Task: estimate the DFT-r2SCAN result for tetragonal Sr2In in I4/mmm.
Answer: density of states within about 0.4 eV of the Fermi level 0.687 states/eV per atom

Task: estimate the DFT-PBEsol result for a (110) film of Ti3WRu2 (about 9 Å thick).
Answer: calculated band gap 0.00 eV

Task: estimate the DFT-r2SCAN result for Cd replacing Mg (CdMg) in tetragonal Ca2MgPt4Al3 in P-4m2 (1-in-4 replacement).
Answer: density of states within about 0.4 eV of the Fermi level 0.413 states/eV per atom

Task: estimate the DFT-HSE06 result for the (11-20) surface of RbScS2 in R-3m (11.4 Å film).
Answer: calculated band gap 2.96 eV